Simulation summary

## near-interface oxygen interstitial in SiO₂/4H-SiC(11̄00), 0.1 Å into the amorphous SiO2 from interface 2, bonded to 1 C + 2 Si at charge +2, bonded to 2 Si at charge -2
r²SCAN results
remark: one site in one model; its rebonding leaves an atom further out short of a bond; its depth differs with its charge; the same calculation in HSE06 missed its lab check
transition level above valence band of 4H-SiC (0/-2): 2.21 eV